| crystal | symmetry | case | theory | remark | result |
|---|---|---|---|---|---|
| reaction Pt(CH3)2(cod)* → Pt(cyclo[CH2CH2CHCHCH2CHCHCH])(CH3)2* + H* on Si-terminated PtSi(011) (axes b < a < c) | - | cod: 1,5-cyclooctadiene | r2SCAN+rVV10//rev-vdW-DF2 | the same calculation in rev-vdW-DF2 missed its lab check; it probably has a faster way to split | activation barrier relative to the adsorbed reactant 1.46 eV; saddle-point energy with respect to the gaseous reactant -1.03 eV |
| stack of SiO2 on Si(001) (model 3) | - | interface no. 1 | TASK | one small model of the interface; the same calculation in HSE06 missed its lab check | height of the Si valence band maximum above that of amorphous SiO2 3.24 eV; electron barrier height from the Si CBM to the amorphous SiO2 CBM 4.25 eV |
| monoclinic ZrO2 | P21/c | interstitial Pd | DD-RSH-CAM | a lower state may be missing; less sure for a partly filled d or f shell; the carriers may be the host's own; a charge may not be stable; this method missed its lab check | E(2+/4+) - E_VBM 0.88 eV; E_CBM - E(2+/4+) 5.40 eV |
| a free-standing (-111) film of 6 cation layers cut from monoclinic (P21/c) ZrO2 | - | bare, doped with 2 Al for Zr and 1 O vacancy per 44 Å² cell, dopants in the outermost cation layer | PBEsol on r2SCAN+rVV10 geometries | not checked against measurements | solution energy relative to corundum and monoclinic ZrO2 0.878 eV per Al; doping-induced change in the vacuum level difference (dopant-side surface minus opposite surface) 0.10 eV |
| O-deficient site (V_O) with added N close to the a-Al2O3/a-InGaZnO4 interface | - | depth in a-InGaZnO4 = 2.5 Å, relative to interface 2 | HSE06 | one site in one model; includes a wider rearrangement of the stack; an unsure charge correction; this method missed its lab check | E(+3/+2) − EV, with EV of amorphous InGaZnO4 1.50 eV |
| one In adatom on Stone-Wales-defective free-standing graphene | - | at the minimum-energy position | r2SCAN+rVV10 | the atom heals the defect; the spin state depends on the k-mesh | local magnetic moment on the In atom from Hirshfeld partitioning 0.00 μB; total spin magnetic moment 0 μB |
| cleavage of the Si–Sn bond by aqueous F⁻ in the Si(OH)3-SnH3 cluster model of SiGeSn | - | 3 additional explicit H₂O, etchant at 1 mol L⁻¹, associative reaction path | PBE0-D3(BJ)/SMD//B3LYP-D4 | this method missed its lab check | G(reactant complex) − G(separated reactants) at 25 °C 10.4 kJ/mol; activation free energy from the separated reactants to the first transition state (Si–F bond formation) at 25 °C 39.8 kJ/mol; ΔG of the first intermediate (adduct) vs. separated reactants at 25 °C 19.3 kJ/mol; G_rel of intermediate 2 after bond scission and attachment of a new group to the center (25 °C, reference: separated reactants) -37.5 kJ/mol; Gibbs free energy of TS3 (H transfer) relative to the separated reactants at 25 °C 1.4 kJ/mol; G(product complex) − G(separated reactants) at 25 °C -52.0 kJ/mol |
| the gas-phase reaction Se(NMe2)2 + NH3 → Se(NH2)(NMe2) + HNMe2 | - | - | ωB97M(2)//PBE0-D3(BJ) | not checked against measurements | ΔH_rxn at 298 K 18.0 kJ/mol |
| reactant complex of the gas-phase reaction Al(CH3CH(CH3)O)(CH3)2 + SiH(NH2)3 → AlH(CH3CH(CH3)O)(CH3) + Si(CH3)(NH2)3 | - | singlet; second reactant: a molecular model of a hydride on nitride; surface modeled: silicon nitride | ωB97M-V//ωB97X-D3(BJ) | not checked against measurements | H_rel (298 K, separated reactants as zero) -109.8 kJ/mol |
| adsorbate-free Mo(110) | - | surface Mo atom (bonded to 10 Mo, and to N of the adsorbate; 0.1 Å above the adsorbate-free surface's top heavy atom) beside reacted SiMe3(NMe2) (split into C4H12NSi (on Mo) and CH3 (on Mo)), areal coverage of 0.89 per square nanometer | RPBE ΔSCF on r2SCAN+rVV10 geometries | its lab check passed, but had no case like this; other products may be lower | Mo 3d5/2 XPS peak position on a Fermi-referenced binding-energy scale calibrated with one measured line 227.77 eV; XPS chemical shift of Mo 3d5/2 from the substrate component -0.13 eV |
| diamond cubic Si | - | point defect B_i, net charge +1 e | PBEsol | from a small supercell, whose images affect the defect strongly | nearest-neighbor B–Si distance 2.05 angstrom; spring constant for stretching between boron and the closest silicon atom 6.9 eV/Å²; interatomic distance r_B–Si (2nd nearest Si) 2.10 angstrom; k_stretch(B–Si) for the 2nd closest Si atom to B 5.8 eV/Å²; d(B–Si) for the 3rd–5th nearest Si atoms 2.21 angstrom; B–Si stretching force constant for the 3rd to 5th nearest Si atoms 2.8 eV/Å² |
| acac loss from adsorbed SiI3OC(CH3)(CHC(CH3)(O)), giving acac* + SiI3*, on Co/Si-terminated CoSi(100) | - | acac: acetylacetonate | rev-vdW-DF2 | not checked against measurements; a lower, chelated state may have been missed | reaction energy E_rxn, non-interacting separate adsorbates -1.21 eV |